With r²SCAN, we obtain for TiSi3C4 (space group P3m1, #156) a lowest optical phonon at the zone centre (negative if imaginary) of 117.7 cm⁻¹, a mean lattice thermal conductivity at 300 K of 136.4 W/(m K), a lattice thermal conductivity across the c axis at 300 K of 176.6 W/(m K), a lattice thermal conductivity along the c axis at 300 K of 56.01 W/(m K) and a mean lattice thermal conductivity at 300 K with a single isotope of each element of 154.3 W/(m K).